Computed values

| crystal | space group | system | experiment | theory | result |
|---|---|---|---|---|---|
| MgCl2 | Pnnm | - | MgCl2 (hexagonal, R-3m): density 2320 kg/m³ (298 K) | PBEsol | D_calc 2.478 g cm⁻³; ⟨dNN⟩ 2.476 Å; a-axis lattice constant 5.750 Å; length of lattice vector b 6.023 Å; c-axis length 3.684 Å; mean Mg-site bond distance (CN = 6) 2.497 Å |
| InGa2P3 (indium gallium phosphide) | #156 | (0001) biaxial strain, ε∥ = +1.5%, ε⊥ = 0 | - | GW (G0W0 from LDA) | theoretical energy gap 1.48 eV |